UGeSe (I4/mmm); HSE06; DOS within ~0.2 eV of E_F: 0.153 states/eV per atom; spin polarization near the Fermi level: 34.55 %; maximum spin magnetic moment on a single atom: 1.941 μ_B; vs lab value: ordered moment 0.3 μB (UGeTe type, for U)
Ba3LaCu4 (P4/mmm); r²SCAN; DOS within ~0.2 eV of E_F: 0.910 states/eV per atom
Mn3B4 (Immm), (100) in-plane biaxial strain of -1.6%; r²SCAN; DOS within ~0.2 eV of E_F: 0.333 states/eV per atom; spin polarization near the Fermi level: -0.89 %; maximum spin magnetic moment on a single atom: 2.381 μ_B; vs lab value: unstrained Mn3B4 (orthorhombic, Immm): ordered moment 2.92 μB (for Mn, 4.2 K, Mn I site)
TaMoCo3Al3 (Pmm2); AM05; DOS within ~0.2 eV of E_F: 0.933 states/eV per atom; spin polarization near the Fermi level: -11.15 %; maximum spin magnetic moment on a single atom: 0.766 μ_B
D019 WCo3 (P6_3/mmc); PBEsol; DOS within ~0.2 eV of E_F: 0.759 states/eV per atom; spin polarization near the Fermi level: -2.79 %; maximum spin magnetic moment on a single atom: 0.315 μ_B
ZrTiSn2Se2 (P4mm); N12; DOS within ~0.2 eV of E_F: 0.431 states/eV per atom
SrPdCu4 (P-6m2), +1.5% biaxial strain in (0001), no Poisson relaxation; PBEsol (remark: doubtful: the k-mesh, or the interpolation on it, may be too coarse); DOS within ~0.2 eV of E_F: 0.298 states/eV per atom
AgPt2CoAl4 (Cmmm); SG4; DOS within ~0.2 eV of E_F: 0.367 states/eV per atom
rubidium tetrafluoroaurate (P4/mmm); optB88-vdW; DOS within ~0.2 eV of E_F: 0.162 states/eV per atom
Pt6AgAu (P4/mmm), (001) in-plane biaxial strain of +3%; PBEsol; DOS within ~0.2 eV of E_F: 0.938 states/eV per atom; average in-plane normal stress (+ tensile, − compressive): 5.005 GPa
ZnFe3S4 (P-43m); PBEsol (remark: not the ground state; doubtful); DOS within ~0.2 eV of E_F: 0.990 states/eV per atom; G_VRH: 24.04 GPa; Hill-averaged Young's modulus: 65.79 GPa; elastic tensor component C11: 145.8 GPa; elastic tensor component C12: 51.91 GPa; elastic tensor component C44: 14.83 GPa
Pd3S (Cmcm); r2SCAN+SOC; DOS within ~0.2 eV of E_F: 0.345 states/eV per atom
LiTmS2 (R-3m); LDA+U (remark: doubtful: the run may have ended in a false, metastable or unconverged electronic or spin state); DOS within ~0.2 eV of E_F: 1.212 states/eV per atom; spin polarization near the Fermi level: -72.99 %; maximum spin magnetic moment on a single atom: 1.557 μ_B
PdPt2Sb2 (R-3m), uniaxial [11-20] strain of +2%; WC; DOS within ~0.2 eV of E_F: 0.375 states/eV per atom
Pt6CdAl (P4/mmm); LDA; DOS within ~0.2 eV of E_F: 0.824 states/eV per atom
In3As2Sb (P-3m1), uniaxial [0001] strain of -1.2%; PBEsol; DOS within ~0.2 eV of E_F: 0.475 states/eV per atom; E_strained − E_unstrained: 0.484 meV atom⁻¹; uniaxial stress (+ tensile, − compressive): -0.562 GPa
Ta3W2Mo3 (Imm2), (010) in-plane biaxial strain of +1%; rMS-RPBEl; DOS within ~0.2 eV of E_F: 0.522 states/eV per atom
FeSe4 (C2/m), on the lattice of RuSe4; PBEsol (remark: doubtful: the average over energy may be far from the value at the Fermi level itself, and can even change the other way); DOS within ~0.2 eV of E_F: 0.263 states/eV per atom
MnFe2Co4Pt2 (P3m1), (0001) in-plane biaxial strain of +1%; HISS (remark: doubtful: the cells may be in different spin or electronic states, so their differences needn't come from the stated change); DOS within ~0.2 eV of E_F: 0.263 states/eV per atom; spin polarization near the Fermi level: -16.14 %; maximum spin magnetic moment on a single atom: 3.883 μ_B
TiCrAl6 (P4/mmm); r²SCAN; DOS within ~0.2 eV of E_F: 0.341 states/eV per atom; spin polarization near the Fermi level: -29.13 %; maximum spin magnetic moment on a single atom: 2.905 μ_B
Mn2PtPdNi4 (Pmm2); LDA; DOS within ~0.2 eV of E_F: 1.137 states/eV per atom; spin polarization near the Fermi level: 5.73 %; maximum spin magnetic moment on a single atom: 3.442 μ_B
Ga4NAs3 (Pmm2); HSE06; DOS within ~0.2 eV of E_F: 0.010 states/eV per atom
CoCu2 (P-3m1); LAK; DOS within ~0.2 eV of E_F: 0.486 states/eV per atom; mean magnitude of the group velocity on the Fermi surface: 5.524 10⁵ m/s; spin polarization near the Fermi level: -43.50 %; maximum spin magnetic moment on a single atom: 2.041 μ_B
Ti4Pd3Pt (Fmm2); PBEsol; DOS within ~0.2 eV of E_F: 1.135 states/eV per atom